Nb₃Fe (C2/m) was studied in PET-OMat-S (machine-learned potential), where its maximum phonon frequency at Γ (simulation cell) equals 257.4 cm-1.

CuCl₃ (C2/m) (uniaxial [001] strain of -2.4%) was studied in MACE-MPA-0+D3(BJ) (machine-learned potential), where its maximum phonon frequency at Γ (simulation cell) equals 266.6 cm-1, its energy relative to the unstrained structure equals 0.441 meV atom⁻¹ and its uniaxial stress (+ tensile, − compressive) equals -0.288 GPa.

Se₂PtS₆ (C2/m) was studied in rVV10, where its maximum phonon frequency at Γ (simulation cell) equals 314.6 cm-1.

chalcopyrite magnesium germanium arsenide was studied in r2SCAN, where its maximum phonon frequency at Γ (simulation cell) equals 293.3 cm-1.

NbRu₂RhAl₂ (P2/m) was studied in MACE-MPA-0 (machine-learned potential), where its maximum phonon frequency at Γ (simulation cell) equals 312.7 cm-1.

Within r2SCAN, BaSrO₄ (Amm2) is found to have a maximum phonon frequency at Γ (simulation cell) of 922.1 cm-1.

MgHgSe₂ (P4̄m2) was studied in r2SCAN, where its maximum phonon frequency at Γ (simulation cell) equals 279.0 cm-1.

HfVI₆ (C2/m) (biaxially strained by +1.5% in the (0001) plane) was studied in CHGNet 0.3.0+D3(BJ) (machine-learned potential), where its maximum phonon frequency at Γ (simulation cell) equals 140.8 cm-1, its energy relative to the unstrained structure equals 0.935 meV atom⁻¹ and its mean in-plane stress (negative in compression) equals 0.307 GPa.

Within PET-OMat-S (machine-learned potential), Pd₂InAl₂ (C2/m) is found to have a maximum phonon frequency at Γ (simulation cell) of 315.2 cm-1.

HgZn₃SeTeS₂ (Pmm2) was studied in r2SCAN, where its maximum phonon frequency at Γ (simulation cell) equals 306.8 cm-1 and its mixing enthalpy with respect to Pmm2 HgZn₃SeTe₃ and Pmm2 HgZn₃SeS₃ equals 19.90 meV atom⁻¹.

In₄Se₃S₃ (Cm) was studied in PET-MAD-S 1.6+D3(BJ) (machine-learned potential), where its maximum phonon frequency at Γ (simulation cell) equals 300.0 cm-1 and its mixing enthalpy with respect to Cm In₂S₃ and Cm In₂Se₃ equals 5.521 meV atom⁻¹.

Within r2SCAN, Li₂CdSnTeSe₃ (Cm) is found to have a maximum phonon frequency at Γ (simulation cell) of 342.2 cm-1 and a mixing enthalpy with respect to I4̄2m Li₂CdSnTe₄ and I4̄2m Li₂CdSnSe₄ of 6.268 meV atom⁻¹.

Within rVV10, niobium pentoxide (P1̄) (lattice parameters set to V₂O₅ values) is found to have a maximum phonon frequency at Γ (simulation cell) of 977.2 cm-1.

Within MACE-MPA-0+D3(BJ) (machine-learned potential), In₂GaAlAsP₃ (Cm) is found to have a maximum phonon frequency at Γ (simulation cell) of 405.2 cm-1 and a mixing enthalpy with respect to Cm In₂GaAlAs₄ and Cm In₂GaAlP₄ of -3.497 meV atom⁻¹.

perovskite Ti₃AlN was studied in PET-OMAD-S (machine-learned potential), where its maximum phonon frequency at Γ (simulation cell) equals 665.7 cm-1.

L10 PtPd was studied in MACE-MPA-0 (machine-learned potential), where its maximum phonon frequency at Γ (simulation cell) equals 178.8 cm-1.

Within r2SCAN, Au2In7Sn (P1) is found to have a maximum phonon frequency at Γ (simulation cell) of 142.3 cm-1.

Cs₃KH₄ (Pm3̄m) was studied in PBEsol, where its maximum phonon frequency at Γ (simulation cell) equals 550.0 cm-1, its νH equals 0.209, its polycrystalline longitudinal sound velocity equals 2.603 km/s, its aggregate shear-wave velocity VS equals 1.579 km/s and its θD^el equals 169.1 K.

Mn₃HgTe₄ (P1) (uniaxial [010] strain of -3%) was studied in PET-OMat-S (machine-learned potential), where its maximum phonon frequency at Γ (simulation cell) equals 180.6 cm-1.

InGa₃Sb₄ (I4̄2m) was studied in r2SCAN, where its maximum phonon frequency at Γ (simulation cell) equals 218.9 cm-1.

Within PET-OMat-S (machine-learned potential), TaAu₅ (P2/m) is found to have a maximum phonon frequency at Γ (simulation cell) of 144.4 cm-1.

Within PET-OMat-S (machine-learned potential), SrMg₂Cu₂ (Fmmm) is found to have a maximum phonon frequency at Γ (simulation cell) of 251.2 cm-1.

La2LuScO6 (P21/c) was studied in r2SCAN, where its maximum phonon frequency at Γ (simulation cell) equals 649.0 cm-1 and its mixing enthalpy with respect to Pnma LaLuO₃ and Pnma LaScO₃ equals 6.146 meV atom⁻¹.

Within PBEsol, Sn₆Si₃Ge (R3m) is found to have a maximum phonon frequency at Γ (simulation cell) of 353.6 cm-1 and a mixing enthalpy with respect to R3m Sn₃Ge₂ and R3m Sn₃Si₂ of 5.589 meV atom⁻¹.

germanium monoxide (P2₁/m) was studied in rVV10, where its maximum phonon frequency at Γ (simulation cell) equals 458.8 cm-1.

Ti₃SnO₈ (Immm) was studied in HSE12s, where its maximum phonon frequency at Γ (simulation cell) equals 839.0 cm-1.

Sn₂SiGe₅ (Cm) was studied in PBEsol, where its maximum phonon frequency at Γ (simulation cell) equals 349.0 cm-1 and its mixing enthalpy with respect to Imm2 SnSi₃ and Imm2 SnGe₃ equals 6.707 meV atom⁻¹.

Within r2SCAN, Rb₂VF₄ (I4/mmm) (biaxially strained by +0.5% in the (001) plane) is found to have a maximum phonon frequency at Γ (simulation cell) of 496.2 cm-1, a largest single-site spin moment (m_max) of 2.415 μ_B, an energy relative to the unstrained structure of 0.333 meV atom⁻¹ and a mean in-plane stress (negative in compression) of 0.610 GPa.

MnGa₄ (Im3̄m) (biaxially strained by +2% in the (001) plane) was studied in PET-OMat-S (machine-learned potential), where its maximum phonon frequency at Γ (simulation cell) equals 299.2 cm-1, its energy relative to the unstrained structure equals 6.694 meV atom⁻¹ and its mean in-plane stress (negative in compression) equals 2.951 GPa.

Within PBEsol, HfZr3O8 (I-42m) is found to have a maximum phonon frequency at Γ (simulation cell) of 694.3 cm-1 and a mixing enthalpy with respect to P42/nmc HfO₂ and P42/nmc ZrO₂ of 0.654 meV atom⁻¹.

Within HSE06, MgHg2Se3 (Cm) is found to have a maximum phonon frequency at Γ (simulation cell) of 279.5 cm-1.

Within HSE06+D3(BJ), As₂Se₂IBr (Pm) is found to have a maximum phonon frequency at Γ (simulation cell) of 267.8 cm-1 and a mixing enthalpy with respect to P21/m AsSeBr and P21/m AsSeI of 0.354 meV atom⁻¹.